First-principles data

## lithium palladium oxide LiPd4O5 [P4_2/m]
r2SCAN meta-GGA results
formation energy: -0.84 eV/atom

## strontium magnesium chromium hydride Sr2Mg2CrH8 [R-3m]
r2SCAN+rVV10 results
formation energy: -0.31 eV/atom

## bismuth copper telluride BiCuTe2 [R3m]
DFT (PBEsol) results
formation energy: -0.10 eV/atom
expt.: BiCuTe2 (phase not stated): formation enthalpy = -61.3 kJ/mol (298 K, EMF)

## intermetallic Sr2CaLaIr [P4/mmm]
r2SCAN meta-GGA results
formation energy: -0.30 eV/atom

## thallium lead oxide Tl2Pb2O3 [I2_13]
rev-vdW-DF2 results
formation energy: -0.88 eV/atom

## Sc6Ni18Ge11 [Immm]
r2SCAN meta-GGA results
formation energy: -0.58 eV/atom

## Mg3GeSb4(BF4)4F18 [R-3]
r2SCAN+rVV10 results
formation energy: -3.00 eV/atom

## palladium gold antimonide Pd5Au6Sb [P4/mmm]
r2SCAN meta-GGA results
formation energy: -0.18 eV/atom

## titanium palladium antimonide Ti7Pd9Sb9 [P-4n2]
r2SCAN meta-GGA results
formation energy: -0.65 eV/atom

## HoNiZnSi2 [I-4m2]
r2SCAN meta-GGA results
formation energy: -0.68 eV/atom

## TlTe2O6 [C2/m]
r2SCAN meta-GGA results
formation energy: -1.04 eV/atom

## ScZrGeTe [R3m]
r2SCAN meta-GGA results
formation energy: -1.04 eV/atom